Calculated properties

## Na4O12Pb2Si3 [R-3c]
r²SCAN results
D_calc: 4.74 g/cm³
E_hull (compound itself excluded from the hull): 30 meV atom⁻¹
cohesive energy: 4.89 eV atom⁻¹

## LuMo3 [P4/nmm]
r²SCAN results
D_calc: 10.48 g/cm³
E_hull (compound itself excluded from the hull): 69 meV atom⁻¹
cohesive energy: 5.24 eV atom⁻¹
density of states at the Fermi level: 0.34 per eV per atom

## Gd4O9 [Cm]
r²SCAN+rVV10 results
D_calc: 7.40 g/cm³
E_hull (compound itself excluded from the hull): 110 meV atom⁻¹
cohesive energy: 6.13 eV atom⁻¹

## CaMg7B16 [P6/mmm]
r²SCAN results
D_calc: 2.68 g/cm³
E_hull (compound itself excluded from the hull): 78 meV atom⁻¹
cohesive energy: 4.89 eV atom⁻¹
density of states at the Fermi level: 0.21 per eV per atom

## ScAl [Pm-3m]
r²SCAN results
D_calc: 3.10 g/cm³
E_hull (compound itself excluded from the hull): 38 meV atom⁻¹
cohesive energy: 4.25 eV atom⁻¹
density of states at the Fermi level: 0.39 per eV per atom

## Ag7S2Se2 [Cm]
r²SCAN results
D_calc: 6.97 g/cm³
E_hull (compound itself excluded from the hull): 31 meV atom⁻¹
cohesive energy: 2.92 eV atom⁻¹
density of states at the Fermi level: 0.39 per eV per atom

## AgSmTe2 [Pnma]
r²SCAN+rVV10 results
D_calc: 7.44 g/cm³
E_hull (compound itself excluded from the hull): 11 meV atom⁻¹

## Nb2RuMo2Te4 [P4/m]
r²SCAN results
D_calc: 5.91 g/cm³
E_hull (compound itself excluded from the hull): 104 meV atom⁻¹
cohesive energy: 4.68 eV atom⁻¹
density of states at the Fermi level: 0.47 per eV per atom

## SiWY [P4/nmm]
r²SCAN results
D_calc: 8.58 g/cm³
E_hull (compound itself excluded from the hull): 112 meV atom⁻¹
cohesive energy: 6.07 eV atom⁻¹
density of states at the Fermi level: 0.46 per eV per atom

## MgNi2Sn [Fm-3m]
r²SCAN results
D_calc: 7.58 g/cm³
E_hull (compound itself excluded from the hull): 14 meV atom⁻¹
cohesive energy: 3.80 eV atom⁻¹
density of states at the Fermi level: 0.48 per eV per atom

## Rb2PdGeO4 [P-1]
r²SCAN results
D_calc: 4.99 g/cm³
E_hull (compound itself excluded from the hull): 99 meV atom⁻¹
cohesive energy: 4.05 eV atom⁻¹

## Ba7Ta6O21 [R-3m]
r²SCAN results
D_calc: 8.21 g/cm³
E_hull (compound itself excluded from the hull): 10 meV atom⁻¹
cohesive energy: 6.84 eV atom⁻¹
density of states at the Fermi level: 0.11 per eV per atom